First-principles data

Ge(100)-(2×1), with one OH and one H on each dimer, and every OH on the same side of the row, after replacing 1.6 OH per nm² by Cl, 1.28 nm² cell by r2SCAN+rVV10 (remark: from a provisional projection) => arithmetic mean of the Cl-Ge ICOHP over added Cl atoms bonded to 1 Ge -6.04 eV, mean ICOBI per Cl–Ge bond, added Cl with 1 Ge neighbors 0.85